Simulation summary

Q: What does PBEsol give for the (110) surface of CsVS3 (P-1) (9.9 Å film)?
A: The net magnetization is 0.06 μB/atom.

Task: estimate the HSE06 result for the (10-10) surface of AlFe3Sc2 (P63/mmc) (4.3 Å film).
Answer: net magnetization 0.94 μB/atom

Task: estimate the PBEsol result for Br2Cl4KV2 (C2).
Answer: net magnetization 0.56 μB/atom

Q: What does rVV10 give for NbSe4V (C2/m)?
A: The net magnetization is 0.30 μB/atom.

Q: What does PBEsol give for HfMn2Ta (Fm-3m)?
A: The net magnetization is 0.11 μB/atom.

Q: What does HSE06 give for Al6Co2PtRh3 (Cmmm)?
A: The net magnetization is 0.13 μB/atom.

Q: What does r²SCAN+rVV10 give for the (10-10) surface of La3FeAl3Si2 (P-62m) (6.1 Å film)?
A: The net magnetization is 0.26 μB/atom.

Task: estimate the r²SCAN+D3(BJ) result for a two-dimensional (2D) nanosheet of Se8VZr3 (R-3m) (2 layers).
Answer: net magnetization 0.10 μB/atom

Q: What does r²SCAN+rVV10 give for the (110) surface of FeGa4Rh5 (P4/mmm) (4.2 Å film)?
A: The net magnetization is 0.48 μB/atom.

Q: What does PBEsol give for the (110) surface of FePt4Pd4 (I4/mmm) (17.4 Å film)?
A: The net magnetization is 0.58 μB/atom.

Q: What does PBEsol give for IrRhCoAl3 (P4mm)?
A: The net magnetization is 0.04 μB/atom.

Q: What does PBEsol give for NbTi5Zn6 (Immm) (remark: doubtful)?
A: The net magnetization is 0.07 μB/atom.

Q: What does PBEsol give for CeMgSn2 (I-42m)?
A: The net magnetization is 0.20 μB/atom.

Task: estimate the r2SCAN result for ordered Fe3Al0.5Ga0.5 (Amm2).
Answer: net magnetization 1.77 μB/atom

Task: estimate the vdW-DF-cx result for CuGaMn (P-62m).
Answer: net magnetization 1.05 μB/atom

Task: estimate the HSE06 result for CoFe5 (P2/m).
Answer: net magnetization 2.73 μB/atom